Computed values

Crystal	Symmetry	Method	Remark	Enthalpy of formation [eV atom⁻¹]
BaAg5	F-43m, no. 216	r²SCAN	-	-0.10
Mg3AlB8	P6/mmm, no. 191	OFR2	-	-0.17
InGa2AlSb2As2	Cm, no. 8	SevenNet-0 (machine-learned potential)	-	-0.23
Pb2HgSnSe4	P2/m, no. 10	r²SCAN	-	-0.45
Li2TeS3	Cc, no. 9	GGA-PBEsol	-	-0.73
ZnScZr2	P4mm, no. 99	HSE	doubtful: it includes the strain energy of another functional's geometry	-0.16
Au2Ga2P2SbAs	P2	DFT-LDA	-	-0.05
Mg4NiRh	Cmmm, no. 65	PET-OMat-S (machine-learned potential)	-	-0.26